Task: estimate the DFT-LDA result for monoclinic K₃Al₂GaSb₃H₃ in #8 (remark: doubtful: it includes the strain energy of another functional's geometry).
Answer: formation energy -0.37 eV per atom

Q: What does DFT-LDA give for Cs3RbAu4 in Pm-3m?
A: The formation energy is -0.09 eV per atom.

Task: estimate the RPA@r2SCAN result for orthorhombic IrSi₂ in #58.
Answer: formation energy -0.35 eV per atom

Q: What does SCAN give for Ag3TeSe3Br in R3m (remark: doubtful: it includes the strain energy of another functional's geometry)?
A: The formation energy is -0.18 eV per atom.

Task: estimate the GGA-PBEsol result for monoclinic PtGeSTe in #12.
Answer: formation energy -0.15 eV per atom

Task: estimate the LAK result for W2V2SSe7 in P3m1 (remark: doubtful: it includes the strain energy of another functional's geometry).
Answer: formation energy -0.64 eV per atom

Q: What does r²SCAN give for orthorhombic CoBiTe in #31?
A: The formation energy is -0.05 eV per atom.

Q: What does GGA-PBEsol give for NdNi4In in F-43m?
A: The formation energy is -0.34 eV per atom.

Q: What does PBEsol+SOC give for Fr2RbH3 in I4/mmm (remark: doubtful: it includes the strain energy of another functional's geometry)?
A: The formation energy is -0.13 eV per atom.

Q: What does GGA-PBEsol give for FeCo2Ga4 in I4/mmm?
A: The formation energy is -0.26 eV per atom.

Task: estimate the r²SCAN result for CuGaO2 in Pna21.
Answer: formation energy -1.34 eV per atom

Task: estimate the DFT-LDA result for BaSr4 in R-3m.
Answer: formation energy 0.00 eV per atom

Task: estimate the r²SCAN result for tetragonal HfPtGe₂ in #129.
Answer: formation energy -0.55 eV per atom

Q: What does r2SCAN+SOC give for Rb2Te5 in C2/m (remark: doubtful: it includes the strain energy of another functional's geometry)?
A: The formation energy is -0.65 eV per atom.

Task: estimate the GGA-PBEsol result for rhombohedral VInO₃ in #148.
Answer: formation energy -1.89 eV per atom

Q: What does PET-MAD-S 1.6 (machine-learned potential) give for monoclinic In₂Al₄AsPSb₄ in #8?
A: The formation energy is -0.27 eV per atom.